According to r²SCAN with HSE06 band edges, Fe_Zr in monoclinic ZrO2 (remark: this method missed its lab check on levels) has a ZPL (h⁺ capture at q = -2) of 3.72 eV, a Franck–Condon shift for hole capture at charge -2 of 0.73 eV, an average phonon energy for hole capture in charge state -2 of 69 meV, a lower limit of the Huang-Rhys parameter for hole capture at q = -2 of 10.6, a classical activation energy for non-radiative capture of a hole by the defect with charge -2 of 3.03 eV and a photoluminescence linewidth at 300 K for recombination of a valence-band hole with the defect in charge state -2 of 0.57 eV. According to DD-r²SCAN, Tl on Si's site in diamond cubic Si (space group Fd-3m) (net spin 1 μB at charge 0 and 0 μB at charge -1) has a mass-weighted displacement ΔQ between charge states 0 and -1 of 1.57 amu^½ Å and a largest atom displacement on changing charge state, 0/-1 of 0.09 Å. According to HSE06 + Boltzmann transport with a constant mean free path, Ta3B4 (space group Immm, orthorhombic) (crystal structure from r²SCAN, cell edges a, b, c in order of increasing length) (remark: the same calculation in r2SCAN missed its lab check) has an apparent carrier concentration from the magnitude of the mean Hall coefficient at 295 K of 5.51 ×10²² cm⁻³ and a μH(295 K) per nm of mean free path of 1.05 cm² V⁻¹ s⁻¹. According to HSE, B on Ga's site in ZnInGaO4 (space group R3m) has a minimum stable charge state of 0.00 e. According to HSE, Re_Si in low quartz (SiO2) (net spin moment: 1 μB for charge 0, 2 μB for charge -1, metastable defect configuration for charge -1) has an acceptor ionization energy (-/0) of 5.84 eV and a trap depth Ec − Et (-/0) of 1.98 eV. At the harmonic transition-state theory on optB88-vdW//rev-vdW-DF2 level, O-precovered Ru(0001) (11.8 × 10¹⁴ O cm⁻²): O2* → 2 O* (A = 1.02 nm²) (remark: the same calculation in rev-vdW-DF2 missed its lab check on clean surfaces' barriers; any barrier to entering the layer is left out) shows a log10 of the reactive sticking probability at 300 °C, assuming no blocking by the layer of 0.0. At the ωB97M-V/SMD//B3LYP-D4 level, the first transition state in the aqueous cleavage of the Si-N bond of Si(NHSiH3)2(OH)-NHSiH3 (a cluster model of silicon nitride) by H2F3⁻ (3 further explicit waters, etchant at 1 mol/L, associative path; at this point: Si-F forms) shows a WBI(Si–N_leaving) of 0.53, an intrinsic atomic orbital (IAO) charge on the Si center of 1.79 e, an IAO charge on the leaving N of -0.95 e and a Wiberg bond index (WBI) for the incipient Si–F bond of 0.12. At the rev-vdW-DF2 level, SiFCH3* dissociation to SiCH3* + F* on the NiSi(111) surface exposing both Ni and Si (remark: not checked against measurements) shows a reaction energy relative to isolated adsorbed species, without coadsorbate interactions of -0.84 eV.